Simulation summary

Formula	Space group	Method	Heat of formation [eV atom⁻¹]
Li2SnSiTe4	I-42m	r2SCAN meta-GGA	-0.50